At the r2SCAN on r2SCAN+rVV10 geometries level, a freestanding HfO2 membrane with (100) faces and 6 cation layers, derived from the monoclinic P21/c polymorph (with 4 adsorbed H2O per face in a 27 Å² surface unit cell) (remark: not checked against measurements) shows an energy relative to the bulk monoclinic (P21/c) phase and free H2O at 0 K of -248.1 meV per cation.

According to one-shot HSE06 on r2SCAN+rVV10 orbitals and geometries, a freestanding ZrO2 membrane with (110) faces and 8 cation layers, derived from the monoclinic P21/c polymorph (with 5 adsorbed H2O per face in a 39 Å² surface unit cell) (remark: not checked against measurements) has an energy relative to the bulk monoclinic (P21/c) phase and free H2O at 0 K of -190.6 meV per cation.

At the r2SCAN on r2SCAN+rVV10 geometries level, a free-standing (110) slab of polar orthorhombic (Pca21) Hf0.5Zr0.5O2 with 8 cation layers (c-axis polarization, alternating hafnium and zirconium planes, H2O uptake of 3 per 37 Å² per side) (remark: not checked against measurements) shows an energy relative to the bulk monoclinic (P21/c) phase and free H2O at 0 K of -50.6 meV per cation and an energy of the crystal that it was cut from relative to the bulk monoclinic (P21/c) phase of 55.3 meV per cation.